{"compound": "MnAlSi", "space_group": "I4mm", "method": "DFT-r2SCAN", "remark": "without LO-TO splitting", "highest optical phonon frequency at Γ [cm-1]": 512}
{"compound": "orthorhombic CoN2O2I", "space_group": "Pnma, no. 62", "method": "DD-RSH-CAM", "theoretical widest band gap in the vicinity of the Fermi level [eV]": 3.636, "theoretical energy gap between occupied and unoccupied states [eV]": 3.636}
{"compound": "monoclinic rubidium potassium silver phosphide (Rb3KAg2P2)", "space_group": "Pm, no. 6", "method": "DFT-r2SCAN", "theoretical widest band gap in the vicinity of the Fermi level [eV]": 1.446, "theoretical energy gap between occupied and unoccupied states [eV]": 1.446}
{"compound": "tetragonal intermetallic La2AgCu3Al4", "space_group": "P-4m2, no. 115", "system": "neutral antisite Cu on the Al sublattice (site 3 of 3), 30-atom cell, from the pure elements", "method": "WC", "remark": "doubtful: it includes the strain energy of another functional's geometry", "E_form [eV]": 1.18}
{"compound": "CaGeO3 perovskite", "space_group": "Pnma, no. 62", "system": "Ca-site Sn, 1 in 8", "method": "r2SCAN+SOC", "substitutional energy [eV]": 6.03}
{"compound": "trigonal lithium calcium gallium fluoride (LiCaGaF6)", "space_group": "P312, no. 149", "system": "neutral vacancy on the F sublattice, 27-atom cell", "method": "DFT-r2SCAN", "total spin moment m_s of the cell [μB]": 1, "max. atomic spin moment m_s [μB]": 0.164}
{"compound": "monoclinic Sc2Fe2CSn2", "space_group": "C2/m, no. 12", "system": "(010)-oriented surface, 8.4 Å film", "method": "DFT-HSE06", "remark": "doubtful: it includes the strain energy of another functional's geometry", "E_surf [J/m2]": 1.56}
{"compound": "tetragonal intermetallic IrNiCu2", "space_group": "P4mm, no. 99", "system": "(110)-oriented surface, 5.5 Å film", "method": "DFT (LDA)", "workfunction [eV]": 4.98}
{"compound": "beta-NiMn", "system": "Mn-site Pt, 1 in 16", "method": "MACE-MPA-0 (machine-learned potential)", "substitutional energy [eV]": -0.32}
{"compound": "tetragonal Ni5GeSi", "space_group": "P4/mmm, no. 123", "system": "neutral vacancy on the Ge sublattice, 28-atom cell, from the pure elements", "method": "DFT-r2SCAN", "E_form [eV]": 3.79}
{"compound": "tetragonal intermetallic CaTaNi6", "space_group": "P4/mmm, no. 123", "method": "DFT-r2SCAN", "density of states within about 0.4 eV of the Fermi energy [states/eV per atom]": 0.817}
{"compound": "Ti2Ru3Ir3Al4", "space_group": "Imm2", "system": "Rh substituting for Ir (next to 6 Al, 4 Ir, 2 Ru and 2 Ti), 1 in 6", "method": "DFT (LDA)", "remark": "doubtful: it includes the strain energy of another functional's geometry", "substitutional energy [eV]": -0.11}